DFT results

[r2SCAN+U] Ba5Cr5O14 (C2/m, No. 12): 5p-projected electron count per Ba site in the occupied bands = 5.9, centre of gravity of the occupied Ba 5p states with respect to the top of the valence band = -11.92 eV, 3d-projected electron count per Cr site in the occupied bands = 4.0, centre of gravity of the occupied Cr 3d states with respect to the top of the valence band = -3.39 eV, 2p-projected electron count per O site in the occupied bands = 5.1, centre of gravity of the occupied O 2p states with respect to the top of the valence band = -3.57 eV
[r2SCAN] Pd2Sn (Pnma, No. 62): 4d-projected electron count per Pd site in the occupied bands = 9.4, Pd 4d-band center vs. EF (occupied states) = -3.28 eV, 5s-projected electron count per Sn site in the occupied bands = 1.3, Sn 5s-band center vs. EF (occupied states) = -8.35 eV, 5p-projected electron count per Sn site in the occupied bands = 2.6, Sn 5p-band center vs. EF (occupied states) = -4.07 eV